DFT results

triclinic silver beryllium aluminum telluride (AgBe3AlTe5) (#1)
functional: HSE06
calculated E_gap: 2.65 eV